Simulation summary

transition-state theory on r2SCAN+rVV10 predicts that the reaction O-H* + Ru(dmpd)2 → O-Ru(dmpd)* + Hdmpd (Ru(dmpd)2 = bis(2,4-dimethylpentadienyl)ruthenium) at a full inhibitor layer of (dimethylamino)trimethylsilane (bound by SiMe3(NMe2) + H* → SiC3H9* + C2H7N; 2.8 per nm²), less one molecule per cell, on amorphous SiO2 surface bearing 4.1 OH groups per nm² (1.45 nm² cell, gas at 10 Pa) (remark: not checked against measurements; one patch of a glass that a learned potential made; the slab has a lower form; with estimated vibrations) has a log10 of the net turnover frequency in s⁻¹ at 150 °C, neglecting competing reactions of -9.3, a log10 of the net turnover frequency in s⁻¹ at 250 °C, neglecting competing reactions of -7.8 and a log10 of the net turnover frequency in s⁻¹ at 350 °C, neglecting competing reactions of -6.7. B2GP-PLYP-D3(BJ)//ωB97X-D3(BJ) predicts that the gas-phase dissociative electron attachment e⁻ + Zn(nBu) → Zn + nBu⁻ (remark: not checked against measurements) has a thermochemical onset at 0 K of 0.57 eV. RPBE at r2SCAN's lattice predicts that a B-for-Si substitution complexed with interstitial C in 4H-silicon carbide (4H polytype, charge -1, Cs symmetry, local vibrational mode: the 2nd highest of 3) has a harmonic wavenumber of 1051 cm-1. a collision-limit estimate on PBE0-D3(BJ) with Lindemann falloff predicts that the gas-phase reaction MoHCp(CO)3 → MoH(CO)3 + Cp (remark: not checked against measurements) has a common logarithm of an upper bound to k in s⁻¹ at 300 °C, N2 bath gas at 100 Pa of -23.3. LAK ΔSCF on r2SCAN geometries gives an In atom (with a share of the trapped electrons; neighbours O at 2.12, 2.15 and 2.23 Å; nearest metal Ga at 2.72 Å; 3.9 Å from the defect) at an O vacancy holding one H (charge -1; as H on metal; the missing O was bonded to 2 In and 1 Ga; nearest metals Ga at 1.8 Å, In at 2.2 Å, In at 2.5 Å, Ga at 3.2 Å and In at 3.5 Å) in low-density amorphous structure of InGaZnO4 at 5.24 grams per cubic centimetre (remark: not checked against measurements; a learned potential made the glass; metals trap two of the electrons, and in HSE06 such forms are almost never as stable as charge +1; includes a lasting rearrangement of the glass; without the cell's charged background, about 0.2 eV higher per unit of positive charge) an EB(In 3d) − ⟨EB(In 3d, defect-free film)⟩ of -0.31 eV. PBE0-D3(BJ) predicts that gaseous BH2OC(CH3)(CHC(CH3)(O)) has an electric dipole moment of 5.04 D, a HOMO energy level of -6.92 eV, a computed energy gap between the HOMO and LUMO of 5.00 eV, a zero-point vibrational energy of 359.2 kJ mol⁻¹ and a molar entropy in the standard state at 298 K of 371 J/(mol K). r²SCAN predicts that an O atom (neighbours In at 2.11 Å (which has 5 O), In at 2.13 Å (6 O), In at 2.30 Å (5 O), In at 2.38 Å (6 O); 1.7 Å from the defect) at an O vacancy (charge +2; the missing O was bonded to 3 In; nearest metals In at 2.0 Å, In at 2.3 Å, In at 2.7 Å, In at 3.2 Å and In at 3.3 Å) in amorphous indium zinc oxide with an atomic In:Zn ratio of 5:1 (remark: such values missed their lab check; a learned potential made the glass) has a C_Q (e²qQ/h) of ¹⁷O of -2.25 MHz and an electric field gradient asymmetry parameter of 0.36. GGA-PBEsol predicts that wurtzite Al0.75Sc0.25N doped with 8.33% B on the cation sites ((0001) film at +1% biaxial strain, one quasi-random Al32Sc12B4N48 cell, single domain) (remark: the same calculation in r2SCAN+rVV10 missed its lab check) has an effective piezoelectric coefficient d33,f of a clamped film along the film normal of 13.88 pm/V. HSE06 on r2SCAN+rVV10 geometries gives the layered hexagonal polymorph of AlN (kept unbuckled) with indium on 25% of all metal sites and every other basal plane left dopant-free (stress-free, Al36In12N48 cell) (remark: this method missed its lab check) a computed E_gap (counting any defect levels) of 3.10 eV. r2SCAN+rVV10 gives the removal of one surface atom as HfBr4(g) on structurally rearranged, initially clean (001) face of monoclinic HfO2 that has adsorbed 8.5 HBr molecules per square nanometer (1.05 nm² cell) (remark: not checked against measurements; a rebuilt layer, which a real surface needn't reach; an upper bound) a ΔE_removal at the most favorable site found, with any ligands drawn from the surface of 2.08 eV. GGA-PBEsol predicts that RP Sr3Zr2O7 ((001) film at +2% biaxial strain, space group Cmc21, the ideal Ruddlesden-Popper cell's axes a ≤ b) (remark: not checked against measurements) has an avg. Zr polar shift ∥ a of 0.035 Å, a mean polar off-centring of zirconium along the b axis of 0.035 Å and a c component of the average Zr polar displacement of 0.000 Å. ωB97M-V with measured sublimation enthalpies and rev-vdW-DF2's formation energy of the solid gives the reaction NbCp(CO)4(g) + 16/3 SiH2Cl2(g) → NbSi2(s) + 10/3 SiHCl3(g) + 5/3 CH3CCH(g) + 4 CO(g) + 5/2 H2(g) + 2/3 HCl(g) (remark: this method missed its lab check) a reaction enthalpy ΔH at T = 298 K of 2.19 eV.